{"compound": "rutile GeO₂", "system": "Cd_Ge defect, charge 0, spin 1, about D2h symmetry, nucleus: O with 2 Ge at 1.84 to 1.87 Å and 1 Cd at 2.06 Å, 2.06 Å from the atom with the most spin, mean of 4 alike", "method": "r2SCAN on HSE06 geometries", "¹⁷O NQCC [MHz]": 8.84, "integrated spin magnetization in the atom's Voronoi volume [electrons]": 0.230}
{"compound": "initially bare 4H-SiC(11-20), after adsorbing 3.7 H per nm²", "system": "1.07 nm² cell", "method": "rev-vdW-DF2//r2SCAN+rVV10", "remark": "r2SCAN+rVV10 missed its lab check on level shifts", "ΔV_vac relative to the unmodified surface, referenced to the bulk-like potential in the slab interior [eV]": -0.32}
{"compound": "β-N₄Si₃", "space_group": "P6₃/m, No. 176", "system": "P_Si defect, q = -3, P relaxed into a vacancy–P_i-like complex, phonon–electron scattering omitted, n_def = 1 × 10^20 cm^-3", "method": "HSE06 (partly with r2SCAN force constants) + T-matrix and Boltzmann transport", "remark": "the same calculation in r2SCAN missed its lab check on dopants that give free carriers; this method makes the pure crystal's conductivity far too high", "⟨τ_ph-def⁻¹⟩ at 2 THz (mass difference only) [ns⁻¹]": 0.0014, "⟨τ_ph-def⁻¹⟩ at 3 THz (mass difference only) [ns⁻¹]": 0.0095, "⟨τ_ph-def⁻¹⟩ at 4 THz (mass difference only) [ns⁻¹]": 0.024, "⟨τ_ph-def⁻¹⟩ at 6 THz (mass difference only) [ns⁻¹]": 0.18, "⟨τ_ph-def⁻¹⟩ at 8 THz (mass difference only) [ns⁻¹]": 0.63, "⟨τ_ph-def⁻¹⟩ at 12 THz (mass difference only) [ns⁻¹]": 0.77}
{"compound": "low-density non-crystalline InGaZnO₄ (mass density 4.75 g/cm³)", "system": "O vacancy holding one H (charge 0; as H on metal; the missing O was bonded to 2 In and 1 Zn; nearest metals In at 1.6 Å, Zn at 2.4 Å, In at 2.4 Å, Ga at 3.0 Å and In at 3.7 Å)", "method": "r2SCAN", "remark": "not checked against measurements; a learned potential made the glass; it may ionize in a larger cell; this form is never the stable one in HSE06", "standard deviation of the full EPR spectrum due to In, Ga and H hyperfine splittings [mT]": 297.5, "square root of the second central moment of the full EPR spectrum due to In, Ga and H hyperfine interactions without the nucleus contributing most [mT]": 77.2, "spin participation number divided by the number of atoms in the cell (N ≈ 170)": 0.056}
{"compound": "NH₃-assisted hydrolysis of the Si–Si bond in the silicon cluster model SiH₂F-SiH₃ in aqueous solution", "system": "3 additional explicit water molecules, 1 M etchant, associative mechanism", "method": "ωB97M-V/SMD//B3LYP-D4", "remark": "this method missed its lab check; in ωB97M-V/SMD it lies below a neighboring minimum, so is no barrier from that side", "TS3 free energy referenced to the free reactants (H transfer, 25 °C) [kJ mol⁻¹]": 25.5}
{"compound": "CuAu-type As₂GaIn", "system": "In_As defect, In and Ga in alternate (001) planes (the real alloy is mostly random), charge +2, atom: Ga with 3 As at 2.43 to 2.49 Å and 1 In at 2.57 Å, 2.6 Å from the defect", "method": "r2SCAN ΔSCF", "remark": "such values missed their lab check, which had only other elements; the ground state's spin is unsure; one k-point can split like atoms by about 0.3 eV", "Ga 2p core-electron binding energy shift (ΔCEBE) relative to the pristine lattice [eV]": -0.07, "Ga 2p BE shift due to initial-state effects, relative to the perfect lattice [eV]": 0.10, "core-hole screening component of the gallium 2p XPS chemical shift vs. the defect-free crystal [eV]": -0.17}
{"compound": "HfSSe/GaSe (top/bottom) heterobilayer, AbbA CbA, HfSSe layer sequence Se-Hf-S from below", "system": "stacking sequence read from the bottom up, capital letters denote anions, lattice-matched by strain", "method": "optB86b-vdW", "remark": "not checked against measurements", "energy of the valence band top measured from the vacuum level above [eV]": -5.873, "conduction-band minimum (CBM) measured from the upper-surface vacuum level [eV]": -5.118}
{"compound": "polar orthorhombic (Pca21) HfO2 with Y on 12.5% of the cation sites and compensating vacancies on 3.12% of the O sites", "system": "(001) film at -2% biaxial strain, one quasi-random Hf28Y4O62 cell", "method": "r2SCAN+rVV10", "⟨Z*⟩ of Y [e]": 3.95, "⟨Z*⟩ of Hf [e]": 5.14, "⟨Z*⟩ of O [e]": -2.57}
{"compound": "amorphous In₂O₃", "system": "O atom (bonded to 3 In at 2.09 to 2.16 Å) (the lower in coupling of 2 such), pristine, quenched model 7", "method": "r2SCAN with semicore states", "remark": "such values missed their lab check; a learned potential made the glass; the sign means little, as η is near 1", "¹⁷O quadrupole coupling constant (C_Q) [MHz]": -3.20}
{"compound": "one H2 molecule on free-standing graphene with a divacancy whose 4 rim atoms each carry one H", "system": "dissociatively chemisorbed", "method": "r2SCAN+rVV10", "remark": "one such state, which may not be the lowest", "distance between the center of mass and the sheet midplane [angstrom]": 0.04, "lateral distance of the center of mass from the defect center [angstrom]": 0.73, "Bader charge of the molecule's atoms together [e]": 0.02, "minimum molecule–sheet distance d(H_mol–C_sheet) [angstrom]": 1.08, "H-H distance between the molecule's formerly bonded atoms [Å]": 2.852, "maximum displacement of the membrane atoms [angstrom]": 1.79}
{"compound": "amorphous In-Ga oxide (In:Ga = 1:5)", "system": "O atom (bonded to 3 Ga; 2.92 Å from the defect) at an O vacancy holding one H (charge +1; as H on metal; the missing O was bonded to 3 Ga; nearest metals Ga at 1.7 Å, Ga at 2.1 Å, Ga at 2.2 Å, Ga at 3.4 Å and Ga at 3.6 Å)", "method": "LAK on r2SCAN geometries", "remark": "such values missed their lab check; a learned potential made the glass; the structure isn't a minimum in HSE06", "¹⁷O quadrupole coupling constant (C_Q) [MHz]": 5.94}
{"compound": "aqueous conversion of [Sc(C3H2O4)(OH)(H2O)4] (pentagonal bipyramidal, singlet, ligand bound by 2 carboxyl O) to [Sc(C3H2O4)(OH)(H2O)3] (octahedral, singlet, ligand bound by 2 carboxyl O)", "system": "balanced by liquid water; ligand, in any protonation state: malonate", "method": "LC-ωPBE-D3(BJ)/SMD//B3LYP-D4 with no outer waters", "remark": "not checked against measurements", "standard free energy change ΔG° at 25 °C [kJ mol⁻¹]": -17.8}
{"compound": "a-Ga-Zn-O (cation ratio Ga:Zn = 1:2)", "system": "O atom (bonded to 1 Ga and 3 Zn; 3.43 Å from the defect) at an O vacancy holding one H (charge +1; as H on metal; the missing O was bonded to 2 Ga and 1 Zn; nearest metals Ga at 2.1 Å, Zn at 2.3 Å, Ga at 2.4 Å, Ga at 3.0 Å and Zn at 3.2 Å)", "method": "LAK on r2SCAN geometries", "remark": "such values missed their lab check; a learned potential made the glass; includes a lasting rearrangement of the glass", "¹⁷O quadrupole coupling constant (C_Q) [MHz]": 3.37}
{"compound": "a-Ga-Zn-O (cation ratio Ga:Zn = 1:5)", "system": "O atom (of a hydroxyl; neighbours Zn at 1.98 Å (which has 4 O), Ga at 2.04 Å (5 O); H at 0.970 Å; 0.97 Å from the defect) at interstitial H (charge -1; as a hydroxyl; nearest metals Zn at 2.4 Å, Zn at 2.4 Å, Zn at 2.5 Å, Ga at 2.6 Å and Zn at 2.8 Å)", "method": "r2SCAN", "remark": "not checked against measurements; a learned potential made the glass; metals trap two of the electrons, and in HSE06 such forms are almost never as stable as charge +1; without the cell's charged background, about 0.2 eV higher per unit of positive charge; with the core hole its sign may differ", "ΔE_B(O 1s, initial state) with respect to the pristine-film O average [eV]": 0.30, "initial-state O 1s core-level binding energy shift relative to the same atom in the defect-free structure [eV]": 0.32}
{"compound": "pristine Al(111)", "system": "C atom (in C8H13Pt; bonded to 3 C and Pt) of the adsorbed product of the step Pt(MeCp)Me3 → Pt(MeCp)Me2* + Me*, surface concentration Γ = 0.91 nm⁻²", "method": "r2SCAN ΔSCF on r2SCAN+rVV10 geometries", "remark": "its lab check passed, but had no case like this; the product may have lower forms; a charge-transfer final state, so the main line may lie higher", "E_B(C 1s) (E_F = 0, calibrated to one experimental line) [eV]": 284.99}
{"compound": "conversion of H₃PO₄ and Sn(OH)₃(NHSnF₃) to SnF₃(OP(O)(OH)₂) and Sn(OH)₃(NH₂) in aqueous medium", "system": "non-ionized species at 1 mol·L⁻¹ in pure water, solvent not modeled explicitly", "method": "DLPNO-CCSD(T)/CBS//B3LYP-D4 plus ωB97M-V/SMD solvation", "remark": "checked against only a few measurements", "reaction free energy at 25 °C [kJ mol⁻¹]": 13.2}
{"compound": "amorphous Ga₂O₃", "system": "O atom (bonded to 3 Ga at 1.84 to 1.90 Å) (the higher in coupling of 2 such), pristine, quenched model 6", "method": "LAK on r2SCAN geometries", "remark": "such values missed their lab check; a learned potential made the glass", "¹⁷O quadrupole coupling constant (C_Q) [MHz]": 4.85}
{"compound": "reaction [Pt(OH)₄(H₂O)₂] + C₂H₇NO ⇌ [Pt(C₂H₆NO)(OH)₃(H₂O)] + 2 H₂O in aqueous solution", "system": "ligand, in any protonation state: ethanolamine", "method": "PBE0-D3(BJ)/SMD//B3LYP-D4 with no outer waters", "remark": "not checked against measurements, and ωB97M-V/SMD's mean absolute error on binding constants is 9.3 log units", "log K_eq at 25 °C": 17.1}
{"compound": "Au_3/1T-PtSe₂ (monolayer)", "system": "energetically preferred flat adsorption geometry", "method": "r2SCAN+rVV10", "shortest intracluster Au–Au distance [angstrom]": 2.65, "d_min(Se_surf) [angstrom]": 2.47, "q_B(cluster) [e]": -0.01, "sum of the Hirshfeld spin moments of the cluster atoms [Bohr magnetons]": 0.0, "E_adh (vs. isolated cluster at its as-adsorbed geometry, positive if bound) [eV]": 2.32}
{"compound": "the gas-phase abstraction Mo(PhMe)2 + OH → Mo(cyclo[C(CH2)CHCHCHCHCH])(PhMe) + H2O", "method": "transition-state theory with Eckart tunneling on PW6B95-D3(BJ)//ωB97X-D3(BJ)", "remark": "not checked against measurements; in ωB97M-V at 300 °C it's limited by collisions, so only an upper bound; overstated, as the saddle lies below the reactants", "log₁₀[k_∞(100 °C)/(cm³ molec⁻¹ s⁻¹)]": -9.3, "log₁₀[k_∞(200 °C)/(cm³ molec⁻¹ s⁻¹)]": -9.2, "log₁₀[k_∞(300 °C)/(cm³ molec⁻¹ s⁻¹)]": -9.2, "log₁₀[k_∞(400 °C)/(cm³ molec⁻¹ s⁻¹)]": -9.1}
{"compound": "CH₃N(CH₃)CH₂CHCH₂ adsorbed on θ-CuAl₂(101) (Al/Cu-terminated)", "method": "RPBE//rev-vdW-DF2", "remark": "the same calculation in rev-vdW-DF2 missed its lab check", "surface binding energy of the adsorbate, E_b (negative if bound) [eV]": -0.18, "formation energy E_f with respect to gaseous CH₄, NH₃ and H₂ [eV]": 5.99}
{"compound": "a vacancy of Mo beside O on Te's site in free-standing monolayer 2H-MoTe2", "method": "r2SCAN+rVV10", "remark": "such values missed their lab check", "(+1/0) thermodynamic transition level above the valence band edge [eV]": 0.00, "(+1/0) thermodynamic transition level below the conduction band edge [eV]": 1.17, "Fermi-level position of the +1/0 charge-state transition, with the vacuum level as zero [eV]": -5.08, "(0/−1) thermodynamic transition level above the valence band edge [eV]": 0.66, "(0/−1) thermodynamic transition level below the conduction band edge [eV]": 0.51, "Fermi-level position of the 0/-1 charge-state transition, with the vacuum level as zero [eV]": -4.41}
{"compound": "Zn₂SnO₄ (P₄₁₂₂) with substitutional Si_Zn on 3.12% of Zn sites, 7.7×10²⁰ /cm³", "system": "ordered neutral dopants, site CN = 4 (O neighbors), undoped-host lattice (r2SCAN), site sym. 2, w/o SOC", "method": "r2SCAN", "remark": "the same calculation in HSE06 missed its lab check; another form is close in energy, and other methods may prefer it", "BM shift (undoped host, RBA, same electron density n) [eV]": 1.375, "optical effective mass for the same electron doping modeled by a rigid Fermi-level shift in the undoped host [m0]": 0.471, "ħω_p (unscreened, undoped host in the RBA, equal electron density) [eV]": 2.13}
{"compound": "surface step HCl_ads → Cl_ads + H_ads on Mo₃Si(110) (Si-terminated) with 11.8 N per nm² preadsorbed", "system": "surface cell area 1.35 nm²", "method": "harmonic transition-state theory on rev-vdW-DF2", "remark": "this method missed its lab check on clean surfaces' barriers; the surface itself rearranges; the layer rearranges into a lower form than its reference; an adsorbed state may be short-lived; the layer has a lower arrangement that the search missed; counts from the reactant's rearranged layer; the top may be too high, as its layer is in a higher form than the reactant's; may include a further rebuilding of the surface; the barrier may be far too high, as the top wasn't joined to the reactant; no saddle, as the path falls straight to the products", "log10 of the rate constant of the forward reaction in s⁻¹ at 200 °C": 7.7, "log10 of the rate constant of the forward reaction in s⁻¹ at 300 °C": 8.5, "log10 of the rate constant of the forward reaction in s⁻¹ at 400 °C": 9.1}